DFT results

compound; space group; system; functional; remark; result
Ga dangling bond (backed by three As) with Mg in place of the Ga near the interface of Al2O3 on In0.5Ga0.5As(110); -; depth 0.8 Å in In0.5Ga0.5As, interface 2 = lower (110) In0.5Ga0.5As face meeting Al2O3; HSE06 hybrid DFT; one site in one model; "net spin moment (charge state 0) 0.00 μB; length of the Mg atom's shortest bond, to As (charge state 0) 2.567 Å; intrinsic atomic orbital (IAO) charge of the Mg atom (charge state 0) 1.36 e"
Si_Hf near the o-Hf0.5Zr0.5O2(100)/a-SiO2 interface; -; orthorhombic Hf0.5Zr0.5O2, 6.3 Å from interface 1, O CN = 7; HISS; "one site in one model; involves a charge at which the stack's own anions bond to each other; the same calculation in HSE06 missed its lab check"; transition level above valence band of orthorhombic Hf0.5Zr0.5O2 (+2/0) 1.68 eV
oxygen vacancy with incorporated nitrogen near the interface between amorphous HfO2 and the amorphous In2O3 beneath it; -; at a depth of 2.4 Å in amorphous In2O3 from interface 1; HSE06 hybrid DFT; "one site in one model; a lower structure may be missing; includes a wider rearrangement of the stack; not checked against measurements"; "passivation reaction energy (negative if exothermic) exchanging atoms with N2 molecules (Fermi level at mid-gap of amorphous In2O3) 0.56 eV; passivation reaction energy (negative if exothermic) from NH3, releasing 3/2 H2 (Fermi level at mid-gap of amorphous In2O3) 1.67 eV"
amorphous In-Ga-Zn oxide (In:Ga:Zn = 5:1:6); -; In atom (bonded to 5 O at 2.09 to 2.20 Å), defect-free, quenched sample 6; LAK on r2SCAN geometries; "such values missed their lab check, which had only other elements; a learned potential made the glass"; quadrupole coupling C_Q of ¹¹⁵In -121 MHz
hydroxylated wurtzite ZnO(0001), with 5.6 bridging OH per nm²; -; ordered monolayer of the silanetriol C6H8O3Si (O-H* + R-Si(OH)3 → O-Si(OH)2R* + H2O, R = phenyl), coverage 3.7 molecules nm⁻², 2 per surface cell; rev-vdW-DF2; "this kind of calculation missed its lab check; the polar slab has an unscreened field; such changes were mostly too negative; the silanes aren't cross-linked; protons moved, so the layer isn't quite the equation's product; includes a rearrangement of the surface"; change in work function on coating (the step in the vacuum level, with no band bending) 1.31 eV
orthorhombic (Pca2_1) Hf0.5Zr0.5O2(111) ferroelectric capacitor with Ru(0001) electrodes at zero bias; -; 6 cation planes thick, ordered alloy, hcp Ru strained to fit the film, abrupt single-domain model, polarization counted from cubic fluorite, with Mo in place of all the outermost cations and 1 O added for each outermost cation at its top interface, polarized away from the top interface; RPBE on r2SCAN+rVV10 geometries; not checked against measurements; out-of-plane electric field in the film (negative if it opposes the polarization) -2.5 MV/cm
a-Ga-Zn-O (cation ratio Ga:Zn = 1:2); -; "O atom (bonded to 2 Ga and 1 Zn; to 3 Ga and 1 Zn without the defect; 1.68 Å from the defect) at interstitial H (charge -1; as a hydroxyl; nearest metals Zn at 2.5 Å, Ga at 2.5 Å, Zn at 2.6 Å, Ga at 2.7 Å and Zn at 2.8 Å)"; r2SCAN meta-GGA; "not checked against measurements; a learned potential made the glass; it may ionize in a larger cell; metals trap two of the electrons, and in HSE06 such forms are almost never as stable as charge +1; without the cell's charged background, about 0.2 eV higher per unit of positive charge; with the core hole its sign may differ"; "initial-state O 1s binding-energy shift (relative to its element's mean in the defect-free film) 0.11 eV; initial-state O 1s binding-energy shift (relative to the same atom without the defect) -0.68 eV"
CuAu-ordered GaAlAs2; P-4m2, #115; Fe_i, ordered phase of the alloy; r2SCAN with HSE06 band edges; a lower state may be missing; "zero phonon line (hole capture at charge 0) 1.16 eV; relaxation energy (hole capture at charge 0) 0.25 eV; mean phonon energy (hole capture at charge 0) 26 meV; lower bound on the Huang Rhys factor (hole capture at charge 0) 9.8; classical barrier to nonradiative capture (hole capture at charge 0) 0.82 eV; emission width at 300 K (hole capture at charge 0) 0.28 eV"
hydroxylated hexagonal La2O3(0001) (10.0 OH/nm²); -; "Ta atom (in C6H18N3Ta; bonded to 3 N, and to 3 O of the surface) of the adsorbed product of the step O-H* + O-Ta(NMe2)4* → (O)2Ta(NMe2)3* + HNMe2 (earlier: Ta(NMe2)5 binds at O-H and loses NMe2 as HNMe2), surface concentration Γ = 0.83 nm⁻²"; r2SCAN+rVV10; "one of several forms of this termination; the surface is metastable, as it has a lower form; the product may have lower forms"; "shortest bond length Ta-N 2.04 Å; longest bond length Ta-N 2.22 Å; shortest bond length Ta-O (to the surface) 1.90 Å; longest bond length Ta-O (to the surface) 2.18 Å; height above the adsorbate-free surface's top heavy atom 1.1 Å"
S adsorbed on clean Si(100)-p(2×2) with tilted dimers, 10.2 atoms/nm²; -; 1.18 nm² supercell; r2SCAN+rVV10; a rebuilt layer, which a real surface needn't reach; number of broken back bonds in the cell 9
MoO2(acac)2 adsorbed on Mo(321) precovered with 9.0 NH per nm²; -; 1.67 nm² cell, acac: acetylacetonate; RPBE//rev-vdW-DF2; "the same calculation in rev-vdW-DF2 missed its lab check on clean surfaces; the layer rearranges into a higher form than its reference, and a lower one may exist; the search may have missed a lower arrangement of the layer"; adsorption energy (negative if bound) -0.70 eV
silanol-terminated SiO2(101) in the α-cristobalite structure, αOH = 4.9 OH/nm² (single silanols only); -; "reaction O-WF5* + BH3 → O-WHF4* + BH2F (ligand swap with a co-reactant; following O-H* + WF6 → O-WF5* + HF; the grafted W is bonded to one O of the surface), 1.63 nm² supercell"; transition-state theory on rev-vdW-DF2//r2SCAN+rVV10; "not checked against measurements; a higher saddle may lie on the way; a lower path may exist; the products lie above the transition state"; "log10 of the rate constant of crossing the barrier in s⁻¹ (from the adsorbed state, 300 °C) 4.1; log10 of the rate constant of crossing the barrier in s⁻¹ (from the adsorbed state, 400 °C) 5.3"
scandium- and antimony-doped TiO2 anatase (1 Sc and 1 Sb in place of titanium in 16 formula units); -; most favorable arrangement found, cell and ions relaxed, space group Pm, axes referred to ideal anatase, a ≤ b; DFT-LDA; "not checked against measurements; includes local shifts around the defects"; "mean polar displacement of Ti along a 0.000 Å; mean polar displacement of Ti along b 0.004 Å; mean polar displacement of Ti along c 0.004 Å; ionic polarization from formal charges 1.0 μC/cm²"
single adatom of Pd at a step of type A (square microfacet) on Rh(111); -; -; r2SCAN+rVV10; "this method missed its lab check on barriers; the slab's magnetism may be an artefact"; "hopping barrier on the upper terrace 0.140 eV; hopping barrier along the step's foot 0.500 eV; barrier for descending the step by a hop, from its upper edge 0.581 eV; Ehrlich-Schwoebel barrier by a hop (descent saddle less terrace saddle) 0.499 eV; barrier for descending the step by exchange, from its upper edge 0.683 eV; Ehrlich-Schwoebel barrier by exchange (descent saddle less terrace saddle) 0.601 eV"
a-Si3N4 with NH2 and NH surface densities of 4.3 and 4.3 nm⁻²; -; "band of the Si-N stretch of NH bonded to two Si (mixed with the Si-N stretch of NH2 bonded to Si; one mode per cell) at the reacting site after the step N-H* + Hf(NMe2)4 → N-Hf(NMe2)3* + HNMe2, 1.2 nm² surface cell"; DFT (PBEsol); "not checked against measurements; one small patch, and a learned potential made the glass; the product may have lower forms; rough, from few k-points"; infrared intensity (per cell, summed over both in-plane directions) 310 km/mol
beta-Ga2O3; C2/m; Zn on Ga's site next to interstitial Li, charge +1, spin 1/2, on the Ga site with 4 O at a mean 1.84 Å, about C1 symmetry, nucleus: O with 3 Ga at 1.88 to 2.03 Å, 2.31 Å from the atom with the most spin; r2SCAN on HSE06 geometries; -; "quadrupole coupling eQVzz/h of ¹⁷O -0.96 MHz; net spin on the atom (in its Voronoi cell) 0.325 electrons"
gas-phase dissociative electron attachment e⁻ + BMe3(thf) → BMe2(thf)⁻ (as loosely held pieces) + CH3; -; thf: tetrahydrofuran; ωB97M-V//ωB97X-D3(BJ); not checked against measurements; thermochemical threshold energy at 0 K 4.40 eV
Al(C2H5)3 + CH3CH2OH → Al(CH3CH2O)(C2H5)2 + C2H6 (gas-phase protonolysis); -; -; ωB97M-V//ωB97X-D3(BJ); this method missed its lab check on activation energies; activation enthalpy at 298 K (from separated reactants, singlet path) -27.4 kJ/mol
hydroxylated m-HfO2(-111) (2.3 terminal OH nm⁻², 2.3 bridging OH nm⁻²); -; reaction O-H* + ZnMe2 → O-ZnMe* + CH4 (first ligand exchange), cell area 1.31 nm²; r2SCAN+rVV10; the reference surface relaxed to a lower form; "highest occupied level of the slab (after the step, with any gaseous product gone, relative to vacuum) -6.28 eV; lowest unoccupied level of the slab (after the step, with any gaseous product gone, relative to vacuum) -1.76 eV; change in the cell's outward dipole (after the step, with any gaseous product gone, from the surface before the step) 0.17 e Å"
Pt; Fm-3m, #225; Ni substituting for Pt at an intrinsic stacking fault (ISF) on (111); r2SCAN meta-GGA; -; "magnetic moment of Ni (on the site nearest the fault plane) 1.25 μB; magnetic moment of Ni (far from the fault) 1.25 μB"
ZnSe; F-43m; In on Zn's site at the Zn core of the 30° Shockley partial, Burgers vector 1/6⟨112⟩, line along ⟨110⟩, glide plane (111), core structure: glide set, unreconstructed, one defect per 16.0 Å of line; r2SCAN meta-GGA; -; "distance from In to its nearest atom (in the bulk, charge +1) 2.59 Å; Löwdin charge of In (in the bulk, charge +1) 0.41 e"
initially bare α-Al2O3(1-102), after replacing 4.1 O per nm² by 2 Cl each; -; reaction O(surface) + Cl2(g) → 2 Cl(surface) + 1/2 O2(g), 1.22 nm² cell; HSE06//r2SCAN+rVV10; "not checked against measurements; a rebuilt layer, which a real surface needn't reach"; mean reaction energy (from zero up to this coverage) -0.31 eV
a-Hf2Si2O5N2; -; reaction Si-N + HCl → Si-Cl + H-N of one molecule with one Si-N bond, product, representative 1.72 Å bond, attacked Si with 2 O + 2 N neighbours, leaving N with 3 Si neighbours at 109° and 128° to the bond; r2SCAN+rVV10; "a learned potential made the glass; other bonds change too; the attacked bond doesn't fully break"; "Bader charge of the attacked Si 3.11 e; Bader charge of the leaving N -2.09 e; Bader charge of the molecule's Cl -0.74 e; Bader charge of the transferred H 0.52 e"
InP; F-43m; ordered alloy with As on 1 of 8 P sites, neutral In8P7As cell of symmetry F-43m, in tension along [111], other stresses relaxed; r2SCAN meta-GGA; -; "distance between the In-P neighbours that the load stretches most (at 12.5% tensile strain) 2.817 Å; distance between the In-P neighbours that the load stretches most (at 15% tensile strain) 2.906 Å; distance between the In-P neighbours that the load stretches most (at 16.4% tensile strain) 2.969 Å; distance between the In-P neighbours that the load stretches most (at 17.5% tensile strain) 3.020 Å; distance between the In-P neighbours that the load stretches most (at 18.8% tensile strain) 3.092 Å; distance between the In-P neighbours that the load stretches most (at 20% tensile strain) 3.174 Å"
antipolar orthorhombic (Pbca) ZrO2 with Al on 12.5% of the cation sites and compensating vacancies on 3.12% of the O sites; -; clamped to the polar phase's (001) plane at 0% biaxial strain, in its own lowest orientation, one quasi-random Zr28Al4O62 cell; HSE06 on r2SCAN+rVV10 geometries; not checked against measurements; energy relative to the monoclinic film 84.5 meV per formula unit
N2 adsorption on Ge(100)-2×1 with a single Cl on each atom of every dimer; -; undissociated, 0.78 molecules/nm²; r2SCAN+rVV10; -; "net Bader charge on the adsorbate 0.00 e; vacuum level shift on adsorption -0.01 eV"
the reaction cyclo[CH(SiH2)CHCHCHCH]* → cyclo[CH(SiH)CHCHCHCH]* + H* on Mo/Si-terminated tetragonal MoSi2(110); -; -; RPBE//rev-vdW-DF2; not checked against measurements; reaction energy (each species adsorbed separately) 0.17 eV
amorphous In2O3; -; "O atom (bonded to 4 In; 2.70 Å from the defect) at interstitial H (charge -1; as H on metal; nearest metals In at 1.9 Å, In at 2.1 Å, In at 2.9 Å, In at 3.3 Å and In at 3.4 Å)"; HSE06 on r2SCAN geometries; "such values missed their lab check; a learned potential made the glass; usually not the lowest form at this charge"; quadrupole coupling C_Q of ¹⁷O 1.74 MHz
intermediate of the gas-phase ligand exchange Ni(CH2CHCH2)Cp + Al(N(CH3)2)3 → Ni(N(CH3)2)Cp + Al(CH2CHCH2)(N(CH3)2)2; -; spin singlet, original and newly formed bonds coexisting; ωB97X-D3(BJ); -; "Ni-C distance (bond that the reaction breaks) 2.09 Å; Ni-C Mayer bond order (bond that the reaction breaks) 1.01; Al-N distance (bond that the reaction breaks) 1.96 Å; Al-N Mayer bond order (bond that the reaction breaks) 0.58; Ni-N distance (bond that the reaction forms) 1.95 Å; Ni-N Mayer bond order (bond that the reaction forms) 0.61"
a-In-Zn-O (cation ratio In:Zn = 5:1); -; "Zn atom (bonded to 4 O; 3.80 Å from the defect) at an O vacancy (charge +2; the missing O was bonded to 3 In; nearest metals In at 2.3 Å, In at 2.5 Å, In at 3.2 Å, In at 3.6 Å and In at 3.7 Å)"; HSE06 on r2SCAN geometries; "such values missed their lab check; a learned potential made the glass; includes a lasting rearrangement of the glass"; quadrupole coupling C_Q of ⁶⁷Zn -26.8 MHz
amorphous InGaZnO4 quenched at 3 K/ps; -; O atom (neighbours Ga at 1.81 Å (which has 4 O), Zn at 1.97 Å (4 O), Zn at 2.04 Å (5 O)), quenched structure 6, no defects, broadening of 1 eV, energy axis shifted so the ZnO peak matches experiment; r2SCAN with half a core hole; "such values missed their lab check; a learned potential made the glass"; "onset of the O K-edge absorption (where the cross-section reaches 0.25 Mb) 531.84 eV; centroid of the O K-edge absorption (over 528 to 548 eV) 538.75 eV; peak energy of the O K-edge absorption (1st of 3 peaks) 534.3 eV; peak energy of the O K-edge absorption (2nd of 3 peaks) 537.7 eV; peak energy of the O K-edge absorption (3rd of 3 peaks) 541.8 eV"
F_1 on monolayer MoSe2; -; -; transition-state theory on rev-vdW-DF2 with r2SCAN+rVV10's prefactor; the same calculation in r2SCAN+rVV10 missed its lab check on barriers; "rate per path of hopping in the easiest direction (25 °C) 6.4e+09 s⁻¹; rate per path of hopping in the easiest direction (100 °C) 2.6e+10 s⁻¹; rate per path of hopping in the easiest direction (250 °C) 1.3e+11 s⁻¹; rate per path of hopping in the easiest direction (400 °C) 3.3e+11 s⁻¹"